Formula & Space group & Case & Method & Remark & Magnetization M [μB/atom] \\
\hline
NpTe & Fm3̄m & - & r2SCAN+SOC & - & 2.10 \\
MgVN₂ & R3̄m & (101̄0) surface plane, 6.7 Å film & DFT (PBEsol) & - & 0.06 \\
YRuCo₂Ga₄ & R3̄m & (101̄0) surface plane, 3.5 Å film & hybrid DFT (HSE06) & - & 0.43 \\
Fe₃Al₂B₂ & Cmmm & (110) surface plane, 5.7 Å film & HISS & - & 0.93 \\
Ir₂Co₃ & I4/mmm & (110) surface plane, 5.6 Å film & DFT (PBEsol) & - & 0.98 \\
Fe₂PtNi₆ & C2/m & - & DFT (PBEsol) & - & 1.06 \\
VWFe₂ & - & film, in (110) orientation,, about 8 Å thick, with Mn for the outermost Fe & DFT (PBEsol) & doubtful & 0.28 \\
BaMnPF & P4/nmm & (100) surface, 7.9 Å film & DFT (r2SCAN) & - & 0.99 \\
LiTiFePt & F-43m & (110) surface, 6.2 Å film & DFT (LDA) & - & 0.32 \\
BaGd2PdO5 & P4/mbm & (101) surface, 6.5 Å film & DFT (r2SCAN) & - & 1.56 \\
HfTiAu₂ & C2/m & - & DFT (r2SCAN) & - & 0.40 \\
CrZn₃Ir₅ & Imm2 & - & MGGAC & - & 0.16 \\
EuCrO₄ & I4₁/amd & (100) surface plane, 3.6 Å film & hybrid DFT (HSE06) & - & 1.17 \\
MnFeS₂ & P4̄m2 & - & r2SCAN+SOC & - & 1.80 \\
NaNiO6I & P312 & (11-20) surface, 7.4 Å film & EV93 & - & 0.15 \\
VPtSSe₃ & Cm & - & DFT (LDA) & - & 0.14 \\
Sc5TiIn6 & Immm & (001) surface, 19.9 Å film & SOGGA & - & 0.17 \\
NbMoTi₂O₈ & C222 & - & DFT (PBEsol) & - & 0.21 \\
VMn₂Al₅ & I4/mmm & (100) surface plane, 5.7 Å film & DFT (PBEsol) & - & 0.74 \\
BaCuCrTe₃ & P2₁/m & (010) surface plane, 6.3 Å film & r2SCAN+rVV10 & - & 0.50 \\
Co2PdNi2 & - & (10-11) film, about 9 Å thick (on the ordered crystal's own axes) & DFT (LDA) & - & 0.99 \\
Fe2Pd8Au & C2/m & (100) surface, 13.2 Å film & hybrid DFT (HSE06) & - & 0.87 \\
Ni₃Fe & P4/mmm & (110) surface plane, 7.0 Å film & optB86b-vdW & - & 1.16 \\
LuCoH₃ & Cmcm & (100) surface plane, 3.5 Å film & HSEsol & - & 0.20 \\
TaFeB & P6̄2m & (101̄0) surface plane, 5.1 Å film & hybrid DFT (HSE06) & - & 0.68 \\
Co₂Ag₂Cu & C2/m & (001) surface plane, 16.6 Å film & DFT (r2SCAN) & - & 0.76 \\
Mn3Sb2 & R-3m & (10-11) surface, 4.5 Å film & DFT (PBEsol) & doubtful & 0.18 \\
CsFeGaF6 & P312 & (11-20) surface, 10.8 Å film & r2SCAN+rVV10 & - & 0.44 \\
TiVIn & I4mm & - & DFT (LDA) & - & 0.33 \\
OsO₂Cl₂ & I4/mmm & freestanding sheet, 3 layers & HSE06+D3(BJ) & doubtful: the run may have ended in a false, metastable or unconverged electronic or spin state & 0.16 \\
Cr₂Pd₃Pt₃ & Fmmm & - & r2SCAN-L & - & 0.69 \\
Cr₂Te₂BrI & Pmm2 & freestanding sheet, 1 layer & r2SCAN+D3(BJ) & - & 1.02 \\